First-principles data

| Crystal | Symmetry | Case | Theory | Remark | E_vac − E_VBM [eV] |
|---|---|---|---|---|---|
| tetragonal K2MgGeSe4(001) surface | I-42m | 10.0 Å thin film | r2SCAN | - | 5.3 |
| 16H polytype of cadmium iodide | P63mc | nanosheet, 2 ML | HLE16 | - | 8.1 |
| ordered GaTe0.5Se0.5 | - | nanosheet | PBEsol | - | 5.5 |
| Sr4BiBr5 | C2/m | (100) surface, 9.2 Å film | HSE06 | - | 3.8 |
| monoclinic calcium diselenite (CaSe2O5) | C2/c | (001) surface, 13.4 Å thin film | PBEsol | - | 6.6 |
| monoclinic VTaO4(010) surface | P21/c | 4.7 Å thin film | HSE06 | - | 7.0 |
| orthorhombic Al3As2Sb(100) surface | Pmn21 | 12.4 Å thin film | TASK | - | 5.5 |
| CaMg2AsSb | P3m1 | (11-20) surface, 11.2 Å film | PBEsol | - | 4.3 |
| Mg2SeTe | I-42d | (110) surface, 8.8 Å film | r2SCAN | - | 6.2 |
| gamma-InSe | R3m | sheet, 3 layers | HSE06+D3 | - | 6.0 |
| rhombohedral SnGe4SSe4(11-20) surface | R3m | 3.9 Å thin film | HSE06 | - | 5.2 |
| rhombohedral In2Ga3AsSb4(11-20) surface | R3m | 4.4 Å thin film | HSEsol | - | 5.3 |
| Rb2PdH4 | P42/mnm | (100) surface, 14.5 Å film | PBEsol | - | 4.5 |
| orthorhombic Rb2PdSSe(100) surface | Cmc21 | 7.4 Å thin film | MS-PBEl | - | 2.6 |
| trigonal RhTeBr | P3m1 | nanosheet, layer count 1 | HSE06+D3(BJ) | doubtful | 6.2 |
| triclinic In2SiS3 | P-1 | nanosheet, layer count 1 | MS0 | - | 5.2 |
| rhombohedral rubidium hexafluororuthenate(V) (RbRuF6) | R-3m | (11-20) surface, 11.7 Å thin film | HSE06 | - | 9.7 |
| Ra2Sn | Fm-3m | (111) surface, 14.7 Å film | HSEsol | - | 2.2 |
| tetragonal lithium aluminum selenide (LiAlSe2) | I-42d | (110) surface, 10.3 Å thin film | LAK | - | 6.4 |
| orthorhombic Mg2CdSe2Te(100) surface | Cmc21 | 6.5 Å thin film | PBEsol+D3 | - | 5.7 |
| tetragonal Cs2GeCl5Br(100) surface | I4mm | 11.0 Å thin film | HSE06 | - | 7.5 |
| scheelite-type lithium scandium tetrafluoride(001) surface | - | 12.5 Å thin film | optPBE-vdW | - | 9.5 |
| monoclinic AlB2P2As(100) surface | C2 | 10.3 Å thin film | r²SCAN+SOC | - | 5.0 |
| orthorhombic AuGaSe2(100) surface | Pna21 | 10.1 Å thin film | TASK | - | 5.4 |
| Hf2S2TeSe | - | sheet | PBEsol | - | 5.3 |
| orthorhombic Mg2ZnS2Se(110) surface | Cmc21 | 6.0 Å thin film | r²SCAN+D3(BJ)-ATM+SOC | - | 6.5 |
| monoclinic InAl2Sb3(010) surface | Cc | 13.3 Å thin film | WC | - | 4.7 |
| monoclinic CdHgZnSe3(010) surface | Cm | 6.3 Å thin film | HISS | - | 6.4 |
| Y2S3 | Pnma | (010) surface, 3.8 Å film | LDA | - | 6.7 |
| monoclinic NaAlSe2(010) surface | C2/c | 8.8 Å thin film | HSEsol | - | 6.6 |
| orthorhombic ordered Mg0.5Cd0.5S(010) surface | Pmmn | 15.9 Å thin film | HSE06 | - | 5.8 |
| orthorhombic Sr2CdPAs(110) surface | Cmc21 | 12.6 Å thin film | LDA | - | 3.1 |